{"formula": "SiF2CH3(a) → CH3(a) + SiF2(a) at the Si-terminated NiSi2(111) surface", "xc": "RPBE//rev-vdW-DF2", "remark": "not checked against measurements", "reaction energy for separately adsorbed reactants and products [eV]": 0.29}
{"formula": "Cu(111) (clean surface)", "case": "O atom (bonded to 3 Cu of the surface) of reacted O3 (split into O2 (on Cu) and O (on Cu)), coverage 1.14 per nm²", "xc": "r2SCAN ΔSCF on r2SCAN+rVV10 geometries", "remark": "not checked against measurements; other products may be lower", "shift in the oxygen 1s binding energy with respect to oxygen bonded to oxygen in gaseous O3, once the adsorbate-free surface's work function is added [eV]": -8.24, "initial-state part of the O 1s XPS chemical shift relative to oxygen bonded to one neighboring oxygen in O3 vapor (work function of the surface before adsorption added) [eV]": -3.06, "screening contribution to the O 1s binding energy shift vs. O bonded to O in gaseous O3 (adsorbate-free surface work function added) [eV]": -5.18}